Relaxed structures from a DFT study of Cl on C's site at the Si core of the basal 90° Shockley partial in SiC (P63mc)

They can include metastable forms and reference structures, such as a clean host or a free molecule. Learned potentials proposed many of the starting structures, and made any amorphous part.

The defect in the dipole's cell (C447ClSi448, charge -1), relaxed in r2SCAN:
896
Lattice="19.5304 -20.1947 -1.4829 17.7455 20.1947 1.5496 0 0 12.3107" pbc="T T T"
C 7.015 -2.982 -0.082
Si 5.337 -2.255 -0.096
C 19.119 -17.968 0
Si 20.91 -17.345 -0.013
C 15.701 -15.422 0.019
C 20.993 -15.449 0.005
Si 17.47 -14.802 0.015
Si 22.782 -14.826 0.004
C 17.506 -12.906 0.026
C 22.82 -12.919 0.025
Si 15.74 -12.278 0.029
Si 21.045 -12.286 0.026
Si 26.392 -12.312 0.044
C 10.43 -10.422 0.03
C 15.739 -10.396 0.039
C 21.055 -10.389 0.038
C 26.402 -10.394 0.047
Si 13.964 -9.783 0.041
Si 19.273 -9.76 0.041
Si 24.622 -9.746 0.042
C 8.649 -7.957 0.006
C 24.619 -7.827 0.049
Si 10.421 -7.363 0.039
C 31.824 -5.318 0.046
Si 6.937 -4.856 -0.031
Si 28.223 -4.61 0.049
C 33.755 -2.813 0.03
C 28.217 -2.63 0.045
Si 31.987 -2.139 0.035
C 13.941 -7.902 0.053
C 19.25 -7.862 0.053
C 29.978 -7.824 0.054
Si 15.695 -7.261 0.058
Si 21.021 -7.23 0.052
Si 26.406 -7.181 0.05
C 10.412 -5.512 0.061
C 15.641 -5.376 0.075
C 20.965 -5.338 0.061
C 26.391 -5.248 0.052
Si 12.137 -4.822 0.08
Si 17.387 -4.728 0.072
Si 22.734 -4.694 0.057
C 12.081 -2.936 0.123
C 17.267 -2.835 0.085
C 22.606 -2.799 0.06
Si 26.326 -2.405 0.052
Si 15.472 -2.219 0.105
Si 20.772 -2.183 0.069
C 15.237 -0.333 0.13
C 20.529 -0.298 0.071
Cl 25.642 -0.222 0.052
Si 18.731 0.326 0.086
Si 10.318 -2.41 0.152
Si 13.415 0.279 0.184
C 9.894 -0.576 0.449
C 8.309 -0.561 1.102
Si 7.891 -2.394 1.443
C 2.942 -0.318 1.433
Si 4.764 0.293 1.377
C 4.945 2.184 1.44
Si 6.78 2.769 1.442
Si 18.255 -17.333 1.542
C 23.664 -15.469 1.539
Si 20.117 -14.812 1.547
Si 7.769 -7.356 1.539
C 7.781 -5.499 1.522
C 4.444 -2.877 1.455
Si 2.721 -2.214 1.465
Si 36.701 0.333 1.544
C 6.824 4.678 1.496
Si 10.433 10.442 1.543
C 15.804 12.31 1.538
C 21.103 12.281 1.537
Si 17.588 12.933 1.534
Si 22.874 12.883 1.537
Si 12.249 12.978 1.537
C 17.652 14.824 1.519
C 22.912 14.761 1.516
Si 14.111 15.489 1.523
Si 19.441 15.451 1.511
C 19.565 17.348 1.484
Si 17.822 17.996 1.495
C 18.339 -15.439 1.551
Si 14.844 -14.773 1.561
C 14.865 -12.889 1.568
C 20.157 -12.911 1.562
C 25.492 -12.943 1.576
Si 13.094 -12.278 1.57
Si 18.386 -12.283 1.567
Si 23.716 -12.293 1.568
C 13.09 -10.408 1.577
C 18.391 -10.393 1.578
C 23.728 -10.387 1.579
Si 11.314 -9.814 1.572
Si 16.614 -9.766 1.581
Si 21.943 -9.754 1.579
Si 27.295 -9.745 1.589
C 11.302 -7.95 1.578
C 16.588 -7.875 1.594
C 21.928 -7.85 1.589
C 27.301 -7.816 1.59
Si 13.053 -7.302 1.593
Si 18.35 -7.243 1.594
Si 23.707 -7.212 1.59
Si 29.089 -7.171 1.595
C 13.017 -5.427 1.615
C 18.291 -5.355 1.607
C 23.662 -5.313 1.596
C 29.107 -5.242 1.595
Si 9.543 -4.922 1.601
Si 14.749 -4.754 1.618
Si 20.049 -4.713 1.603
Si 25.442 -4.67 1.613
Si 30.943 -4.654 1.587
C 14.645 -2.86 1.644
C 19.921 -2.819 1.609
C 25.356 -2.761 1.597
C 31.02 -2.762 1.578
Si 18.111 -2.2 1.623
Si 23.463 -2.156 1.596
Si 34.684 -2.182 1.565
Si 29.24 -2.016 1.6
C 17.889 -0.315 1.631
C 23.121 -0.278 1.624
C 34.91 -0.291 1.56
C 29.699 -0.186 1.56
Si 21.333 0.341 1.633
Si 31.448 0.383 1.561
C 10.505 2.085 1.644
C 15.923 2.204 1.63
C 21.224 2.235 1.604
C 31.608 2.278 1.569
C 26.455 2.359 1.62
Si 12.297 2.771 1.638
Si 17.685 2.841 1.613
Si 22.966 2.897 1.613
Si 33.372 2.881 1.562
Si 28.192 3.018 1.581
C 12.234 4.674 1.596
C 17.606 4.729 1.591
C 22.912 4.768 1.584
C 28.185 4.87 1.578
Si 8.628 5.29 1.559
Si 14.017 5.334 1.592
Si 19.373 5.368 1.585
Si 24.672 5.41 1.576
Si 29.956 5.445 1.576
C 8.639 7.222 1.553
C 13.991 7.242 1.572
C 19.336 7.26 1.57
C 24.644 7.287 1.569
C 29.958 7.319 1.579
Si 12.205 7.868 1.566
Si 17.557 7.882 1.569
Si 22.872 7.887 1.569
Si 28.181 7.91 1.578
C 12.209 9.78 1.551
C 17.551 9.772 1.555
C 22.858 9.761 1.558
Si 15.778 10.41 1.552
Si 21.092 10.394 1.553
Si 26.399 10.372 1.566
C 9.558 -3.09 1.663
Si 12.862 -2.261 1.671
Si 16.084 0.31 1.657
C 12.568 -0.378 1.752
Si 10.699 0.185 1.887
Si 26.938 0.561 1.953
Si 7.493 0.206 2.751
C 5.625 -0.36 2.886
Si 6.937 -4.856 3.047
C 7.015 -2.982 2.995
Si 5.338 -2.255 2.981
Si 2.083 0.321 2.983
C 7.687 2.105 2.971
C 2.252 2.214 3.002
Si 4.062 2.827 2.989
Si 5.934 5.334 3.037
Si 22.075 15.42 3.046
C 16.91 17.362 3.04
C 19.118 -17.968 3.077
Si 20.91 -17.345 3.064
C 15.701 -15.422 3.098
C 20.993 -15.449 3.082
Si 17.47 -14.802 3.094
Si 22.782 -14.826 3.082
C 17.506 -12.906 3.104
C 22.82 -12.919 3.102
Si 15.74 -12.277 3.109
Si 21.045 -12.286 3.104
Si 26.392 -12.311 3.122
C 10.43 -10.421 3.108
C 15.739 -10.396 3.118
C 21.055 -10.389 3.116
C 26.402 -10.394 3.125
Si 13.963 -9.783 3.119
Si 19.273 -9.76 3.119
Si 24.622 -9.745 3.121
C 8.648 -7.957 3.083
C 13.941 -7.902 3.13
C 19.25 -7.862 3.131
C 24.618 -7.829 3.127
C 29.978 -7.824 3.135
Si 10.42 -7.363 3.116
Si 15.695 -7.261 3.135
Si 21.021 -7.23 3.131
Si 26.405 -7.177 3.132
C 10.412 -5.512 3.138
C 20.964 -5.337 3.139
C 26.39 -5.259 3.136
C 31.823 -5.317 3.126
Si 17.388 -4.728 3.15
Si 22.734 -4.691 3.139
Si 28.19 -4.559 3.13
C 22.611 -2.798 3.136
C 33.754 -2.812 3.108
C 28.178 -2.587 3.124
Si 20.776 -2.186 3.149
Si 26.23 -2.056 3.148
Si 31.984 -2.138 3.116
C 32.276 -0.259 3.109
Si 34.057 0.348 3.1
Si 24.022 0.377 3.148
Si 28.915 0.565 3.121
C 34.223 2.241 3.101
C 23.854 2.265 3.128
C 29.053 2.431 3.123
Si 9.542 2.694 3.136
Si 20.337 2.857 3.145
Si 25.575 2.958 3.138
Si 30.795 2.954 3.114
C 9.528 4.628 3.115
C 14.929 4.712 3.135
C 20.266 4.742 3.125
C 25.544 4.827 3.12
C 30.831 4.829 3.113
Si 11.319 5.299 3.127
Si 16.704 5.356 3.128
Si 22.026 5.385 3.124
Si 27.305 5.455 3.119
C 11.311 7.223 3.107
C 16.669 7.254 3.11
C 21.993 7.269 3.11
C 27.295 7.321 3.117
Si 9.533 7.869 3.093
Si 14.884 7.876 3.108
Si 20.219 7.884 3.107
Si 25.521 7.901 3.11
C 9.54 9.791 3.082
C 14.883 9.774 3.093
C 20.208 9.767 3.094
C 25.511 9.766 3.104
Si 13.107 10.42 3.089
Si 18.44 10.404 3.091
Si 23.74 10.38 3.096
C 13.131 12.329 3.078
C 18.461 12.299 3.075
C 23.741 12.255 3.08
Si 14.925 12.947 3.075
Si 20.237 12.917 3.072
C 14.985 14.84 3.064
C 20.295 14.806 3.053
Si 16.786 15.467 3.056
C 15.641 -5.376 3.153
Si 12.137 -4.822 3.157
C 12.081 -2.936 3.201
C 17.268 -2.835 3.163
Si 10.318 -2.41 3.23
Si 15.472 -2.219 3.183
C 15.237 -0.333 3.208
C 20.515 -0.306 3.162
C 25.774 -0.237 3.173
Si 18.729 0.325 3.169
C 13.236 2.172 3.188
C 18.585 2.218 3.153
Si 15.008 2.82 3.167
Si 13.415 0.279 3.262
C 9.893 -0.576 3.526
C 8.309 -0.561 4.18
C 4.444 -2.877 4.533
Si 7.891 -2.394 4.521
Si 2.721 -2.214 4.543
C 2.942 -0.318 4.511
Si 4.765 0.293 4.455
C 4.945 2.184 4.518
Si 6.78 2.769 4.52
Si 18.257 -17.333 4.62
C 23.663 -15.469 4.617
C 18.34 -15.439 4.629
Si 14.836 -14.782 4.638
Si 20.117 -14.812 4.625
C 14.861 -12.895 4.646
C 20.157 -12.911 4.64
Si 13.093 -12.278 4.648
Si 18.387 -12.283 4.644
Si 23.716 -12.293 4.646
Si 7.769 -7.356 4.617
C 7.781 -5.499 4.6
Si 34.683 -2.182 4.643
C 34.905 -0.29 4.637
Si 36.698 0.334 4.621
Si 31.434 0.386 4.65
Si 33.373 2.881 4.644
C 6.824 4.678 4.574
Si 8.628 5.29 4.637
C 8.639 7.222 4.631
C 13.991 7.242 4.65
C 19.336 7.26 4.648
Si 12.205 7.868 4.644
Si 17.557 7.882 4.647
Si 22.87 7.891 4.647
C 12.209 9.78 4.629
C 17.551 9.772 4.632
C 22.857 9.764 4.636
Si 10.433 10.442 4.623
Si 15.778 10.41 4.629
Si 21.091 10.395 4.631
Si 26.399 10.372 4.644
C 15.804 12.31 4.616
C 21.102 12.282 4.614
Si 17.588 12.933 4.612
Si 22.874 12.883 4.614
Si 12.249 12.98 4.616
C 17.652 14.824 4.597
C 22.912 14.761 4.593
Si 14.109 15.49 4.602
Si 19.441 15.452 4.588
C 19.565 17.348 4.562
Si 17.822 17.997 4.573
C 18.025 19.892 4.561
C 25.492 -12.943 4.654
C 13.09 -10.408 4.655
C 18.391 -10.393 4.656
C 23.728 -10.387 4.656
Si 11.314 -9.813 4.65
Si 16.614 -9.765 4.659
Si 21.944 -9.753 4.657
Si 27.295 -9.743 4.667
C 11.302 -7.949 4.656
C 16.588 -7.875 4.672
C 21.928 -7.85 4.667
C 27.301 -7.817 4.668
Si 13.053 -7.302 4.67
Si 18.35 -7.243 4.672
Si 23.707 -7.207 4.668
Si 29.085 -7.16 4.671
C 13.017 -5.427 4.692
C 18.291 -5.355 4.685
C 23.663 -5.311 4.672
C 29.099 -5.228 4.667
Si 9.543 -4.922 4.678
Si 14.749 -4.754 4.696
Si 20.049 -4.713 4.682
Si 25.445 -4.639 4.675
Si 30.934 -4.648 4.663
C 9.558 -3.09 4.741
C 14.645 -2.861 4.721
C 19.923 -2.822 4.688
C 25.34 -2.753 4.668
C 31.012 -2.755 4.655
Si 12.862 -2.261 4.748
Si 18.114 -2.201 4.701
Si 23.478 -2.144 4.676
Si 29.218 -2.016 4.661
C 17.889 -0.316 4.712
C 23.154 -0.277 4.667
C 29.665 -0.18 4.664
Si 16.084 0.31 4.737
Si 21.38 0.338 4.684
Si 26.624 0.494 4.75
C 10.505 2.085 4.722
C 15.924 2.204 4.708
C 21.231 2.232 4.676
C 31.609 2.278 4.651
C 26.428 2.379 4.667
Si 12.296 2.771 4.715
Si 17.686 2.841 4.691
Si 22.978 2.876 4.672
Si 28.172 3 4.659
C 12.233 4.674 4.674
C 17.606 4.729 4.669
C 22.914 4.762 4.659
C 28.181 4.863 4.655
Si 14.016 5.334 4.67
Si 19.373 5.368 4.663
Si 24.665 5.424 4.657
Si 29.951 5.442 4.653
C 24.641 7.297 4.65
C 29.957 7.317 4.658
Si 28.181 7.912 4.657
C 12.567 -0.378 4.829
Si 10.699 0.185 4.964
Si 7.493 0.206 5.829
C 5.625 -0.36 5.964
C 7.687 2.105 6.048
Si 20.91 -17.345 6.142
Si 6.937 -4.856 6.125
C 7.015 -2.982 6.073
Si 5.338 -2.255 6.059
Si 2.083 0.321 6.061
C 2.252 2.214 6.08
Si 4.061 2.827 6.066
Si 5.934 5.334 6.114
Si 20.237 12.917 6.15
C 14.985 14.841 6.142
C 20.295 14.806 6.131
Si 22.075 15.42 6.124
Si 16.786 15.467 6.134
C 16.909 17.363 6.117
C 19.118 -17.968 6.155
C 15.701 -15.422 6.174
C 20.993 -15.449 6.16
Si 17.47 -14.802 6.17
Si 22.782 -14.826 6.16
C 17.506 -12.906 6.181
C 22.82 -12.919 6.18
Si 15.74 -12.277 6.185
Si 21.045 -12.285 6.181
Si 26.392 -12.311 6.199
C 10.43 -10.421 6.186
C 15.739 -10.396 6.195
C 21.055 -10.389 6.194
C 26.402 -10.394 6.202
Si 13.963 -9.783 6.196
Si 19.273 -9.76 6.197
Si 24.622 -9.744 6.198
C 8.648 -7.957 6.162
C 13.941 -7.902 6.208
C 19.25 -7.863 6.208
C 24.618 -7.828 6.204
C 29.977 -7.82 6.209
Si 10.42 -7.363 6.194
Si 15.695 -7.261 6.213
Si 21.022 -7.229 6.207
Si 26.404 -7.17 6.205
C 10.412 -5.512 6.216
C 15.641 -5.376 6.23
C 20.965 -5.338 6.216
C 26.387 -5.253 6.207
C 31.821 -5.315 6.201
Si 12.137 -4.822 6.235
Si 17.387 -4.728 6.227
Si 22.735 -4.688 6.212
Si 28.184 -4.55 6.204
C 17.268 -2.836 6.24
C 22.61 -2.797 6.216
C 33.751 -2.811 6.185
C 28.172 -2.579 6.2
Si 20.783 -2.183 6.224
Si 31.98 -2.14 6.19
Si 26.201 -2.046 6.207
C 20.539 -0.302 6.226
C 32.27 -0.26 6.186
C 25.699 -0.235 6.208
Si 18.743 0.324 6.241
Si 34.054 0.349 6.177
Si 23.983 0.366 6.213
Si 28.727 0.518 6.192
C 18.589 2.218 6.229
C 34.226 2.241 6.179
C 23.848 2.262 6.207
C 29.009 2.387 6.193
Si 9.542 2.694 6.214
Si 15.008 2.82 6.244
Si 20.344 2.853 6.216
Si 30.764 2.927 6.188
Si 25.571 2.955 6.201
C 9.528 4.628 6.193
C 14.929 4.712 6.213
C 20.267 4.74 6.202
C 25.542 4.827 6.195
C 30.817 4.811 6.19
Si 11.319 5.299 6.205
Si 16.703 5.356 6.205
Si 22.027 5.381 6.197
Si 27.304 5.455 6.194
C 11.311 7.223 6.184
C 16.669 7.254 6.188
C 21.993 7.268 6.187
C 27.295 7.322 6.194
Si 9.533 7.869 6.17
Si 14.884 7.876 6.186
Si 20.219 7.884 6.184
Si 25.521 7.905 6.189
C 9.54 9.791 6.16
C 14.883 9.774 6.171
C 20.208 9.767 6.172
C 25.512 9.769 6.183
Si 13.107 10.42 6.166
Si 18.44 10.404 6.168
Si 23.74 10.382 6.173
C 13.132 12.33 6.156
C 18.461 12.299 6.153
C 23.741 12.256 6.158
Si 14.925 12.948 6.153
C 12.081 -2.936 6.279
Si 10.318 -2.41 6.308
Si 15.472 -2.219 6.26
C 15.235 -0.334 6.285
Si 13.414 0.278 6.34
C 13.235 2.172 6.265
C 9.894 -0.576 6.604
C 8.309 -0.561 7.258
Si 4.765 0.293 7.533
C 4.444 -2.877 7.611
Si 7.891 -2.394 7.598
Si 2.721 -2.214 7.62
C 2.942 -0.318 7.588
C 4.945 2.184 7.595
Si 6.78 2.769 7.598
C 19.565 17.348 7.64
C 18.024 19.892 7.638
Si 18.255 -17.333 7.698
C 23.664 -15.469 7.694
C 18.339 -15.439 7.707
Si 14.844 -14.774 7.716
Si 20.116 -14.812 7.703
C 14.865 -12.889 7.723
C 20.157 -12.911 7.718
C 25.492 -12.943 7.731
Si 13.094 -12.278 7.725
Si 18.386 -12.283 7.722
Si 23.716 -12.293 7.723
C 13.09 -10.408 7.732
C 18.391 -10.393 7.734
C 23.728 -10.387 7.734
Si 11.314 -9.814 7.728
Si 16.614 -9.767 7.737
Si 21.944 -9.753 7.734
Si 27.295 -9.743 7.743
C 11.302 -7.95 7.734
C 16.588 -7.875 7.749
C 21.928 -7.849 7.744
C 27.301 -7.817 7.743
Si 7.769 -7.356 7.694
Si 13.053 -7.302 7.748
Si 18.35 -7.243 7.749
Si 23.707 -7.207 7.743
Si 29.085 -7.16 7.745
C 7.781 -5.499 7.678
C 23.663 -5.311 7.749
C 29.098 -5.228 7.742
Si 25.445 -4.639 7.741
Si 30.934 -4.648 7.738
C 25.339 -2.753 7.749
C 31.012 -2.755 7.732
Si 34.683 -2.182 7.719
Si 29.217 -2.016 7.733
C 34.905 -0.29 7.712
C 29.665 -0.18 7.719
Si 36.698 0.333 7.698
Si 31.433 0.385 7.724
Si 26.627 0.494 7.665
C 31.609 2.278 7.723
C 26.427 2.38 7.734
Si 22.978 2.876 7.742
Si 33.373 2.881 7.718
Si 28.172 3 7.729
C 6.824 4.678 7.651
C 17.606 4.729 7.746
C 22.914 4.762 7.737
C 28.181 4.863 7.732
Si 8.628 5.29 7.714
Si 14.016 5.335 7.747
Si 19.373 5.368 7.738
Si 24.665 5.424 7.732
Si 29.951 5.442 7.73
C 8.638 7.222 7.708
C 13.991 7.242 7.727
C 19.336 7.26 7.725
C 24.641 7.298 7.728
C 29.957 7.317 7.735
Si 12.204 7.868 7.721
Si 17.557 7.882 7.724
Si 22.87 7.892 7.724
Si 28.181 7.912 7.733
C 12.208 9.781 7.706
C 17.551 9.772 7.71
C 22.857 9.765 7.714
Si 10.432 10.444 7.699
Si 15.778 10.41 7.707
Si 21.091 10.395 7.708
Si 26.399 10.372 7.722
C 15.804 12.31 7.693
C 21.102 12.282 7.692
Si 17.588 12.933 7.69
Si 22.874 12.884 7.692
Si 12.247 12.981 7.692
C 17.652 14.824 7.674
C 22.912 14.761 7.671
Si 14.107 15.49 7.679
Si 19.441 15.452 7.666
Si 17.821 17.997 7.651
C 13.017 -5.427 7.77
C 18.291 -5.355 7.762
Si 9.543 -4.922 7.756
Si 14.749 -4.754 7.774
Si 20.049 -4.713 7.756
C 9.558 -3.09 7.819
C 14.645 -2.861 7.799
C 19.923 -2.822 7.763
Si 12.862 -2.261 7.826
Si 18.113 -2.201 7.777
Si 23.478 -2.144 7.752
C 17.889 -0.316 7.781
C 23.154 -0.277 7.763
Si 16.084 0.31 7.81
Si 21.38 0.338 7.762
C 10.505 2.085 7.8
C 15.923 2.204 7.784
C 21.231 2.232 7.756
Si 12.296 2.771 7.793
Si 17.686 2.84 7.765
C 12.233 4.674 7.752
C 12.567 -0.378 7.907
Si 10.699 0.185 8.042
Si 7.493 0.206 8.906
C 5.625 -0.36 9.041
Si 5.338 -2.255 9.137
Si 2.083 0.321 9.138
C 7.687 2.105 9.126
Si 4.062 2.827 9.144
C 19.119 -17.968 9.232
Si 20.91 -17.345 9.22
C 20.993 -15.449 9.237
Si 17.47 -14.802 9.249
Si 22.782 -14.825 9.237
C 8.649 -7.957 9.239
Si 6.937 -4.856 9.202
C 7.015 -2.982 9.151
C 25.774 -0.236 9.244
C 2.252 2.214 9.158
Si 5.934 5.334 9.192
Si 9.532 7.869 9.247
C 9.539 9.791 9.237
C 14.884 9.774 9.248
C 20.208 9.767 9.249
Si 13.107 10.42 9.243
Si 18.44 10.404 9.246
C 13.132 12.33 9.232
C 18.461 12.299 9.231
C 23.741 12.255 9.236
Si 14.925 12.948 9.23
Si 20.238 12.917 9.228
C 14.985 14.841 9.218
C 20.295 14.806 9.209
Si 22.075 15.42 9.202
Si 16.786 15.467 9.211
C 16.909 17.363 9.194
C 15.701 -15.422 9.253
C 17.506 -12.906 9.26
C 22.82 -12.919 9.258
Si 15.74 -12.278 9.264
Si 21.045 -12.286 9.259
Si 26.392 -12.311 9.277
C 10.43 -10.422 9.265
C 15.739 -10.396 9.274
C 21.055 -10.389 9.271
C 26.402 -10.394 9.279
Si 13.964 -9.783 9.274
Si 19.273 -9.76 9.274
Si 24.622 -9.745 9.275
C 13.941 -7.902 9.285
C 19.25 -7.862 9.286
C 24.618 -7.829 9.281
C 29.978 -7.824 9.284
Si 10.421 -7.363 9.272
Si 15.695 -7.261 9.29
Si 21.021 -7.23 9.284
Si 26.405 -7.177 9.279
C 10.412 -5.512 9.294
C 15.641 -5.376 9.308
C 20.964 -5.337 9.294
C 26.39 -5.259 9.278
C 31.823 -5.317 9.276
Si 12.137 -4.822 9.313
Si 17.388 -4.728 9.304
Si 22.734 -4.691 9.286
Si 28.19 -4.559 9.278
C 17.268 -2.835 9.317
C 22.611 -2.798 9.295
C 33.754 -2.812 9.262
C 28.178 -2.587 9.277
Si 15.472 -2.219 9.337
Si 20.776 -2.186 9.299
Si 26.229 -2.055 9.267
Si 31.984 -2.138 9.265
C 20.515 -0.306 9.291
C 32.276 -0.259 9.262
Si 18.729 0.325 9.313
Si 34.057 0.348 9.254
Si 24.022 0.377 9.279
Si 28.908 0.565 9.262
C 13.236 2.172 9.343
C 18.585 2.218 9.305
C 34.223 2.241 9.256
C 23.854 2.266 9.286
C 29.052 2.431 9.263
Si 9.542 2.694 9.292
Si 15.008 2.82 9.321
Si 20.337 2.857 9.287
Si 25.575 2.96 9.262
Si 30.794 2.953 9.263
C 9.528 4.628 9.271
C 14.929 4.712 9.29
C 20.266 4.742 9.278
C 25.543 4.828 9.27
C 30.831 4.829 9.268
Si 11.319 5.299 9.282
Si 16.704 5.356 9.282
Si 22.026 5.385 9.27
Si 27.305 5.456 9.268
C 11.311 7.223 9.262
C 16.669 7.254 9.265
C 21.993 7.269 9.264
C 27.295 7.321 9.271
Si 14.884 7.876 9.263
Si 20.219 7.884 9.262
Si 25.521 7.901 9.268
C 25.511 9.766 9.262
Si 23.74 10.38 9.251
C 12.081 -2.936 9.356
Si 10.318 -2.41 9.385
C 15.237 -0.334 9.362
Si 13.415 0.279 9.417
C 9.893 -0.576 9.682
C 8.309 -0.561 10.335
Si 26.941 0.565 10.455
Si 4.764 0.293 10.61
C 4.444 -2.877 10.688
Si 7.891 -2.394 10.676
Si 2.721 -2.214 10.698
C 2.942 -0.318 10.666
C 4.945 2.184 10.673
Si 6.78 2.769 10.675
C 6.824 4.678 10.729
C 22.912 14.761 10.749
Si 19.441 15.451 10.744
C 19.565 17.348 10.717
Si 17.822 17.996 10.728
C 18.025 19.892 10.714
Si 18.258 -17.333 10.775
C 23.663 -15.469 10.772
C 18.34 -15.439 10.784
Si 14.835 -14.785 10.794
Si 20.117 -14.811 10.78
C 14.861 -12.896 10.801
C 20.157 -12.911 10.795
C 25.492 -12.943 10.809
Si 13.094 -12.277 10.803
Si 18.387 -12.283 10.8
Si 23.716 -12.293 10.801
C 13.09 -10.407 10.81
C 18.391 -10.392 10.811
C 23.728 -10.387 10.811
Si 11.314 -9.814 10.805
Si 16.614 -9.766 10.814
Si 21.943 -9.754 10.812
Si 27.295 -9.745 10.821
C 11.302 -7.949 10.812
C 16.588 -7.875 10.827
C 21.928 -7.85 10.822
C 27.301 -7.816 10.821
Si 7.769 -7.356 10.772
Si 13.053 -7.302 10.826
Si 18.35 -7.243 10.827
Si 23.707 -7.212 10.82
Si 29.089 -7.171 10.82
C 7.781 -5.499 10.756
C 13.017 -5.427 10.848
C 18.291 -5.354 10.84
C 23.662 -5.312 10.825
C 29.107 -5.242 10.814
Si 9.543 -4.922 10.834
Si 20.049 -4.713 10.835
Si 25.442 -4.67 10.803
Si 30.943 -4.654 10.815
C 19.921 -2.819 10.842
C 25.355 -2.76 10.82
C 31.02 -2.762 10.808
Si 23.463 -2.156 10.833
Si 34.684 -2.182 10.797
Si 29.241 -2.016 10.794
C 23.122 -0.278 10.806
C 34.909 -0.291 10.789
C 29.698 -0.186 10.822
Si 21.332 0.342 10.813
Si 36.701 0.333 10.775
Si 31.447 0.383 10.812
C 21.225 2.235 10.829
C 31.607 2.278 10.805
C 26.456 2.362 10.779
Si 17.685 2.841 10.844
Si 22.966 2.897 10.802
Si 33.372 2.881 10.799
Si 28.192 3.02 10.806
C 12.234 4.674 10.829
C 17.606 4.729 10.824
C 22.912 4.768 10.812
C 28.185 4.871 10.809
Si 8.628 5.29 10.792
Si 14.017 5.334 10.825
Si 19.373 5.368 10.816
Si 24.672 5.41 10.814
Si 29.956 5.445 10.808
C 8.639 7.222 10.786
C 13.991 7.242 10.805
C 19.336 7.26 10.803
C 24.644 7.287 10.81
C 29.958 7.319 10.813
Si 12.205 7.868 10.799
Si 17.557 7.882 10.802
Si 22.872 7.887 10.802
Si 28.181 7.91 10.812
C 12.209 9.78 10.784
C 17.551 9.772 10.788
C 22.858 9.761 10.792
Si 10.433 10.442 10.775
Si 15.778 10.41 10.784
Si 21.092 10.394 10.786
Si 26.399 10.372 10.8
C 15.804 12.31 10.771
C 21.103 12.281 10.77
Si 17.588 12.933 10.767
Si 22.874 12.883 10.77
Si 12.249 12.979 10.768
C 17.652 14.824 10.752
Si 14.109 15.49 10.755
Si 14.749 -4.754 10.851
C 9.558 -3.09 10.896
C 14.645 -2.86 10.876
Si 12.862 -2.261 10.904
Si 18.111 -2.2 10.855
C 17.889 -0.315 10.862
Si 16.084 0.31 10.89
C 10.505 2.085 10.877
C 15.923 2.204 10.863
Si 12.297 2.771 10.871
C 12.567 -0.378 10.984
Si 10.699 0.185 11.12
Si 7.493 0.206 11.984
C 5.625 -0.36 12.119
Si 2.083 0.321 12.216
C 7.687 2.105 12.204
C 2.252 2.214 12.235
Si 4.062 2.827 12.221
C 32.293 -0.262 12.341
Si 34.066 0.348 12.332
Si 28.717 0.482 12.349
C 34.227 2.241 12.334
C 28.998 2.373 12.348
Si 30.761 2.919 12.344
C 9.528 4.628 12.348
C 30.815 4.807 12.346
Si 5.934 5.334 12.27
Si 27.305 5.449 12.349
C 11.311 7.223 12.339
C 16.669 7.254 12.343
C 21.992 7.267 12.342
C 27.293 7.316 12.35
Si 9.533 7.869 12.325
Si 14.884 7.875 12.341
Si 20.219 7.884 12.34
Si 25.522 7.903 12.345
C 9.54 9.791 12.314
C 14.883 9.774 12.326
C 20.208 9.767 12.327
C 25.512 9.766 12.338
Si 13.107 10.42 12.321
Si 18.44 10.404 12.324
Si 23.74 10.38 12.329
C 13.131 12.329 12.31
C 18.461 12.299 12.308
C 23.741 12.255 12.313
Si 14.925 12.947 12.308
Si 20.238 12.917 12.305
C 14.985 14.84 12.296
C 20.295 14.806 12.286
Si 22.075 15.42 12.28
Si 16.786 15.467 12.289
C 16.91 17.362 12.272
Si 23.67 0.467 12.37
C 13.236 2.172 12.421
C 18.585 2.219 12.384
C 23.828 2.288 12.363
Si 9.542 2.694 12.37
Si 15.008 2.82 12.399
Si 20.337 2.857 12.371
Si 25.611 2.892 12.356
C 14.929 4.712 12.368
C 20.266 4.741 12.357
C 25.551 4.78 12.351
Si 11.319 5.299 12.36
Si 16.704 5.356 12.36
Si 22.025 5.384 12.352
C 18.025 19.892 13.793
